Calculations on InGaPAs (I212121) with HSE (remark: doubtful: it includes the strain energy of another functional's geometry) yield an energy relative to the composition-weighted average of In2PAs and Ga2PAs in their P-4m2 forms of 9.739 meV/atom.